When ordered Sn₀.₄Si₀.₄Ge₀.₂ (space group R3m) (-2.4% axial strain in the [0001] direction) is calculated with PET-OMat-S (machine-learned potential), the total energy per atom referenced to zero strain is 5.036 meV atom⁻¹ and the uniaxial stress (+ tensile, − compressive) is -2.495 GPa.

When zircon-type hafnium(IV) silicate (applied [110]–[001] shear of +1.5%) is calculated with r2SCAN, the total energy per atom referenced to zero strain is 0.904 meV atom⁻¹ and the shear stress is 1.790 GPa.

We ran PBEsol on CuNiGe₃O₈ (space group Cm) (under biaxial strain of -1.5% in the (100) plane) (remark: doubtful: two programs disagree under PBEsol) and found that its total energy per atom referenced to zero strain is 5.973 meV atom⁻¹.

We ran PBEsol on rock-salt SrO (space group Fm-3m) (-1.6% biaxial strain in the (001) plane) and found that its total energy per atom referenced to zero strain is 6.337 meV atom⁻¹ and its average in-plane normal stress (+ tensile, − compressive) is -3.731 GPa.

When Cs2HgClBr3 (space group Immm) (-1% biaxial strain in the (100) plane) is calculated with PBEsol, the total energy per atom referenced to zero strain is 0.811 meV atom⁻¹ and the average in-plane normal stress (+ tensile, − compressive) is -0.357 GPa.

When two-layer pseudowollastonite (monocalcium silicate) (+2.4% axial strain in the [001] direction) is calculated with PBEsol, the total energy per atom referenced to zero strain is 2.682 meV atom⁻¹ and the uniaxial stress (+ tensile, − compressive) is 2.775 GPa.

We ran r2SCAN on magnesium selenate (space group I4̄) (under biaxial strain of -0.75% in the (001) plane) and found that its total energy per atom referenced to zero strain is 0.098 meV atom⁻¹ and its average in-plane normal stress (+ tensile, − compressive) is -0.112 GPa.

When KMg₄Sb₃ (potassium magnesium antimonide) (space group R3̄m) (+3% (0001) biaxial strain, out-of-plane dimension fixed) is calculated with r2SCAN, the total energy per atom referenced to zero strain is 15.24 meV atom⁻¹ and the average in-plane normal stress (+ tensile, − compressive) is 2.490 GPa.